r²SCAN+rVV10 predicts that Ba6P3N (R-3, no. 148) has an elastic shear modulus of 9.1 GPa, a Young's modulus E of 24.5 GPa, a transverse contraction ratio of 0.35, a volumetric mass density of 4.26 g/cm3, a bulk modulus of 25.0 GPa and a universal anisotropy of 1.7. r2SCAN predicts that Zr2P (Pnma, no. 62) has an avg. Bader charge (Zr) of 0.97 e and an avg. Bader charge (P) of -1.95 e. r2SCAN gives ordered Cs0.5Rb0.5Au (Amm2, no. 38) a computed spin-orbit-corrected direct band-gap energy of 0.36 eV. r2SCAN predicts that Li2Cs2SiO4 (P-1, no. 2) has a 24 component of the elastic stiffness tensor in Voigt notation of -3.3 GPa, a 25 component of the elastic stiffness tensor in Voigt notation of -0.5 GPa, a 26 component of the elastic stiffness tensor in Voigt notation of -3.8 GPa, a 34 component of the elastic stiffness tensor in Voigt notation of 1.8 GPa, a 35 component of the elastic stiffness tensor in Voigt notation of 7.3 GPa and a 36 component of the elastic stiffness tensor in Voigt notation of -5.2 GPa. r2SCAN predicts that Pd5Fe4V (P4/mmm, no. 123) has a plasma frequency ω_p of 4.51 eV, a v_F,rms of 3.86 ×10⁵ m/s, a product of electrical resistivity ρ and carrier mean free path λ of 10.1 ×10⁻¹⁶ Ω m², a lowest plasma frequency ω_p of 2.83 eV, a highest plasma frequency ω_p in any direction of 5.15 eV and a resistivity scaling figure of merit ρλ for the best axis of 7.62 ×10⁻¹⁶ Ω m². r²SCAN+rVV10 gives Rb3Tl4Cl8 (C2/m) an avg. Bader charge (Rb) of 0.86 e, an avg. Bader charge (Tl) of 0.81 e and an avg. Bader charge (Cl) of -0.72 e. r2SCAN gives TlRb3Te2O8 (P-3m1, no. 164) an E_f of -1.35 eV atom⁻¹. r2SCAN predicts that the 121Sb Mössbauer spectrum of OsSb2 (Pnnm) has a Sb Mössbauer shift δ (w.r.t. InSb) of 0.45 mm/s, a quadrupole coupling eQV_zz at the Sb site of 10.15 mm/s, a principal EFG component V_zz at the Sb site of -23.2 ×10²¹ V/m² and a (V_xx − V_yy)/V_zz at the Sb site of 0.65. r²SCAN+U predicts that NpFe2K2O6 (Cm, no. 8) has an abs(m_spin) on Fe (SOC) of 3.46 Bohr magnetons and an abs(m_spin) on Np (SOC) of 0.99 Bohr magnetons. r²SCAN+U+rVV10 predicts that CuN4H12I4 (C2/m, no. 12) has an unsigned quadrupole coupling constant (QCC) of N of 2.33 MHz and a highest-frequency N NQR line of 1.77 MHz. r2SCAN predicts that NiLaSb (P63/mmc, no. 194) has an avg. Bader charge (La) of 1.54 e, an avg. Bader charge (Ni) of -0.55 e and an avg. Bader charge (Sb) of -1.00 e. r²SCAN+U+rVV10 shifted to the HSE06 gap gives NiCsI3 (P63/mmc, no. 194) a computed absorption edge offset above E_g of 0.26 eV, an absorption threshold for vertical transitions at α = 10 μm⁻¹ of 3.00 eV, a direct absorption coefficient at 589 nm of 0.00 per μm and a maximum theoretical PV efficiency for a 0.5-micrometer-thick absorber (direct absorption only) of 5.9 %.